| Formula | Space group | Case | Functional | Result |
|---|---|---|---|---|
| Zr3TaC2 | P-3m1 | - | MACE-MPA-0 (machine-learned potential) | G_VRH 43.89 GPa; E_Hill 117.6 GPa; c11 270.7 GPa; c12 78.96 GPa; c13 63.73 GPa; c33 176.1 GPa |
| Ge3Si2C3 | Fmm2 | neutral Si vacancy, 64-site supercell | optB86b-vdW | calculated largest Eg near the Fermi energy 0.219 eV; calculated energy gap between occupied and unoccupied states 0.219 eV |